Computed values

## antiferrodistortive SrTiO3, substitutional Cd impurity at the Ti site (Cd_Ti), net spin moment: 1 μB for charge +1, 0 μB for charge 0, metastable defect configuration for charge 0
DFT-HSE06 results
remark: depends on the cell's size; the host itself traps this carrier about as well; may include a distortion of the host itself
donor level (+/0) above Ev: 0.49 eV
donor level (+/0) below Ec: 2.86 eV

## alpha-quartz SiO2, Ga-Cu pair (Ga_Si–Cu_i), lowest-energy configuration for each charge state
DFT-HSE06 results
remark: not checked against measurements
donor level (+/0) above Ev: 2.74 eV
∂(ε(+1/0) − E_VBM)/∂P: 49 meV/GPa
pressure coefficient of EC − ε(+1/0): 56 meV/GPa

## alpha-Al2O3, C-Mg pair (C_Al–Mg_Al), lowest-energy configuration for each charge state
DFT-HSE06 results
remark: its two charges lie on unlike sites or axes; not checked against measurements
donor level (+/0) above Ev: 0.99 eV
∂(ε(+1/0) − E_VBM)/∂P: -9 meV/GPa
pressure coefficient of EC − ε(+1/0): 60 meV/GPa

## trigonal Te (P3121), Au interstitial (Au_i)
DD-RSH-CAM + a hydrogenic model with r2SCAN's band mass results
remark: an unsure finite-size correction; a lower state may be missing; spin-orbit coupling matters here, and is left out; less sure for a partly filled d or f shell; this method missed its lab check
donor level (+/0) above Ev: 0.41 eV
donor level (+/0) below Ec: 0.00 eV